{"compound": "TlNdSe2", "space_group": "R-3m, rhombohedral", "system": "300 K", "method": "r²SCAN+rVV10", "phonon thermal conductivity along the a axis [W m⁻¹ K⁻¹]": 1.7, "κ_L along b [W m⁻¹ K⁻¹]": 1.7, "κ_lat (c axis) [W m⁻¹ K⁻¹]": 1.2}
{"compound": "Eu2MnSi2O7", "space_group": "P-421m", "system": "at 300 K", "method": "r²SCAN+U", "κ_ph [W m⁻¹ K⁻¹]": 1.0, "monoisotopic lattice thermal conductivity [W m⁻¹ K⁻¹]": 1.0, "lattice contribution to the thermal conductivity with 100 nm grains [W m⁻¹ K⁻¹]": 0.88, "lattice contribution to the thermal diffusivity [mm²/s]": 0.49, "C_V/V [MJ/(m³ K)]": 2.12, "anharmonic linewidth/frequency (heat-capacity-weighted, %)": 6.0}
{"compound": "YWN3", "space_group": "C2/c", "system": "at 600 K", "method": "r2SCAN", "κ_ph [W m⁻¹ K⁻¹]": 3.6, "monoisotopic lattice thermal conductivity [W m⁻¹ K⁻¹]": 3.6, "lattice contribution to the thermal conductivity with 100 nm grains [W m⁻¹ K⁻¹]": 2.9, "lattice contribution to the thermal diffusivity [mm²/s]": 1.5, "C_V/V [MJ/(m³ K)]": 2.47, "anharmonic linewidth/frequency (heat-capacity-weighted, %)": 3.7}
{"compound": "LaMoO4", "space_group": "C2/c", "system": "at 300 K", "method": "r²SCAN+U", "phonon thermal conductivity along the a axis [W m⁻¹ K⁻¹]": 3.1, "κ_L along b [W m⁻¹ K⁻¹]": 2.6, "κ_lat (c axis) [W m⁻¹ K⁻¹]": 3.4}